Computed values

| crystal | case | theory | remark | core-level P 2p3/2 binding energy (from the vacuum level of the adsorbate-free surface, calibrated to one measured line) [eV] |
|---|---|---|---|---|
| clean α-Al2O3(0001) surface | P atom (bonded to 3 O of the surface) of reacted PCl3 (split into P (on O) and 3 × Cl (on Al)), coverage 0.73 per nm² | PBEsol ΔSCF on r2SCAN+rVV10 geometries | its lab check passed, but had no case like this; other products may be lower | 138.09 |